hybrid DFT (HSE06) predicts that a neutral Al vacancy defect (v_Al) (next to 6 Al and 6 Cu) in PtCu3Al3 (R3m, No. 160) (28-atom cell, from the pure elements) (remark: doubtful: it includes the strain energy of another functional's geometry) has an E_form of 1.15 eV.

BEEF-vdW predicts that neutral antisite In on the Ba sublattice (In_Ba) in Ba2Ag4InSn3 (P-4m2, No. 115) (30-atom cell, from the pure elements) (remark: doubtful: it includes the strain energy of another functional's geometry) has an E_form of 2.42 eV.

DFT (r2SCAN) gives a neutral Al interstitial in Ga7AlAs7Sb (R3m) (48-atom cell, from the pure elements) an E_form of 2.46 eV.

DFT (PBEsol) gives a neutral Sn vacancy in a sheet of PdSnSe4 (36-atom cell, from the pure elements) an E_form of 3.46 eV.

hybrid DFT (HSE06) gives a neutral Co vacancy defect (v_Co) (6-fold site) in HfCoAl (P31m, No. 157) (27-atom cell, from the pure elements) (remark: doubtful: it includes the strain energy of another functional's geometry) an E_form of 0.16 eV.

r²SCAN+D4 gives neutral antisite Sb on the In sublattice (Sb_In) in In2Ga4AlSb7 (Imm2, No. 44) (28-atom cell, from the pure elements) (remark: doubtful: it includes the strain energy of another functional's geometry) an E_form of 1.75 eV.

hybrid DFT (HSE06) gives a neutral Zr vacancy (site 1 of 2) in Zr4N5 (C2/m) (27-atom cell, N-rich) (remark: doubtful: it includes the strain energy of another functional's geometry) an E_form of 3.23 eV.

OFR2 gives the neutral Ta self-interstitial (Ta_i) in TaBSe (R-3m, No. 166) (24-atom cell, from the pure elements) (remark: doubtful: it includes the strain energy of another functional's geometry) an E_form of 3.59 eV.

LAK gives a neutral Fe-on-P antisite in YFe2GeP (I4mm) (25-atom cell, from the pure elements) (remark: doubtful: it includes the strain energy of another functional's geometry) an E_form of 0.83 eV.

MS0 predicts that a neutral Li interstitial defect (Li_i) in SnGe11 (Pmm2, No. 25) (24-atom cell, Ge-rich) (remark: doubtful: it includes the strain energy of another functional's geometry) has an E_form of 0.23 eV.

hybrid DFT (HSE06) predicts that a neutral Zr vacancy defect (v_Zr) (12-fold site) in Sc3ZrO (Cm, No. 8) (30-atom cell, from the pure elements) (remark: doubtful: it includes the strain energy of another functional's geometry) has an E_form of 2.08 eV.

BEEF-vdW predicts that neutral antisite Te on the Ga sublattice (Te_Ga) (site 4 of 4) in ordered GaTe0.25S0.75 (P3m1, No. 156) (32-atom cell, from the pure elements) (remark: doubtful: it includes the strain energy of another functional's geometry) has an E_form of 3.66 eV.

AM05 gives a neutral B interstitial defect (B_i) in CaYIr4 (F-43m, No. 216) (24-atom cell, from the pure elements) (remark: doubtful: it includes the strain energy of another functional's geometry) an E_form of 1.26 eV.

hybrid DFT (HSE06) predicts that a neutral Se vacancy defect (v_Se) (next to 6 Sn) in InSn3Se4 (P4/mmm, No. 123) (32-atom cell, from the pure elements) (remark: doubtful: it includes the strain energy of another functional's geometry) has an E_form of 2.11 eV.

WC gives neutral antisite Al on the Ge sublattice (Al_Ge) in Ca3ZnAl3Ge2 (P-62m, No. 189) (27-atom cell, from the pure elements) (remark: doubtful: it includes the strain energy of another functional's geometry) an E_form of 1.11 eV.

MACE-MPA-0 (machine-learned potential) predicts that the neutral Hg self-interstitial (Hg_i) in Na2HgBr4 (Cmmm, No. 65) (28-atom cell, from the pure elements) has an E_form of 0.44 eV.

r²SCAN+SOC predicts that a neutral Zn vacancy defect (v_Zn) in AgCu3Zn4 (P4/mmm, No. 123) (32-atom cell, from the pure elements) (remark: doubtful: it includes the strain energy of another functional's geometry) has an E_form of 1.13 eV.

hybrid DFT (HSE06) predicts that the neutral N self-interstitial (N_i) in In6Al2N5P3 (Cm, No. 8) (32-atom cell, from the pure elements) (remark: doubtful: it includes the strain energy of another functional's geometry) has an E_form of 2.83 eV.

vdW-DF3-opt2 predicts that a neutral Te vacancy defect (v_Te) in ordered CaTe0.75Se0.25 (Pm-3m, No. 221) (32-atom cell, from the pure elements) (remark: doubtful: it includes the strain energy of another functional's geometry) has an E_form of 4.16 eV.

DFT (PBEsol) predicts that neutral antisite Ag on the Al sublattice (Ag_Al) (site 1 of 3) in AgCu4Al3 (Pmma, No. 51) (32-atom cell, from the pure elements) has an E_form of 0.52 eV.

r²SCAN+rVV10 gives a neutral P vacancy defect (v_P) (site 1 of 3) in ordered In0.4Ga0.6P (C2, No. 5) (30-atom cell, from the pure elements) an E_form of 3.27 eV.

DFT (r2SCAN) predicts that a neutral Pb vacancy (site 3 of 3) in Pb4SeTe3 (Pmmm) (32-atom cell, from the pure elements) (remark: doubtful) has an E_form of 2.32 eV.

rVV10 gives a neutral Se vacancy defect (v_Se) (site 2 of 2) in TiPt2S2Se4 (P-3m1, No. 164) (36-atom cell, from the pure elements) an E_form of 1.64 eV.

r²SCAN+D3(BJ) predicts that neutral antisite Br on the Te sublattice (Br_Te) in Sr2TeBr2 (R-3m, No. 166) (35-atom cell, from the pure elements) (remark: doubtful) has an E_form of 0.80 eV.